When Tl2P2S6 (space group No. 71) is calculated with DFT (r2SCAN), the E(VB) − E(VB−1) is 0.16 eV.
We ran DFT (r2SCAN) on NaTbSeS (space group No. 160) and found that its E(VB) − E(VB−1) is 0.00 eV.
When benzene I (C6H6) is calculated with r²SCAN+rVV10, the E(VB) − E(VB−1) is 0.00 eV.
When LiRaRhF6 (space group P312) is calculated with DFT (r2SCAN), the E(VB) − E(VB−1) is 0.00 eV.
When FrTaTeO6 (space group No. 149) is calculated with DFT (r2SCAN), the E(VB) − E(VB−1) is 0.35 eV.
When K3AuSn4 (space group Pmmn) is calculated with DFT (r2SCAN), the E(VB) − E(VB−1) is 0.00 eV.
We ran r²SCAN+rVV10 on Lu3SCl7 (space group No. 156) and found that its E(VB) − E(VB−1) is 0.24 eV.
When Ba4As2O (space group P21/m) is calculated with r²SCAN+rVV10, the E(VB) − E(VB−1) is 0.18 eV.
We ran DFT (r2SCAN) on Tl5GaF8 (space group F-43m) and found that its E(VB) − E(VB−1) is 0.00 eV.
We ran r²SCAN+rVV10 on magnesium cadmium zinc selenide (Mg2CdZn2Se5) (space group No. 44) and found that its E(VB) − E(VB−1) is 0.10 eV.
When Rb2ZnP2Se6 (space group No. 2) is calculated with r²SCAN+rVV10, the E(VB) − E(VB−1) is 0.02 eV.
We ran DFT (r2SCAN) on sodium lithium zinc oxide (NaLiZn3O4) (space group No. 8) and found that its E(VB) − E(VB−1) is 0.00 eV.
When C18H18Cl2O (space group P-1) is calculated with r²SCAN+rVV10, the E(VB) − E(VB−1) is 0.14 eV.
We ran r²SCAN+rVV10 on Rb2Cd2Te2Se (space group No. 12) and found that its E(VB) − E(VB−1) is 0.08 eV.
When Ba2BN2Cl (space group No. 166) is calculated with DFT (r2SCAN), the E(VB) − E(VB−1) is 0.01 eV.
When Cs4Ru2OCl10 (space group No. 61) is calculated with r²SCAN+rVV10, the E(VB) − E(VB−1) is 0.00 eV.